crystal & case & functional & remark & Mo 3d5/2 binding energy (referenced to the Fermi level, calibrated to one measured line) [eV] & Mo 3d5/2 CLS relative to the substrate component [eV] & initial-state term of ΔEB(Mo 3d5/2) relative to the substrate line [eV] & Mo 3d5/2 final-state shift vs. the substrate line [eV] \\
\hline
bare Mo(110) surface & surface Mo atom (bonded to 10 Mo, and to C and Hf of the adsorbate; level with the adsorbate-free surface's top heavy atom; one of 2 alike) beside intact adsorbed HfCp2Me2, coverage 0.89 per nm² & r2SCAN ΔSCF on r2SCAN+rVV10 geometries & its lab check passed, but had no case like this; partly dissociated, with a bond stretched by over 18%; at best metastable, as a reacted form is lower & 227.58 & -0.31 & -0.30 & -0.01 \\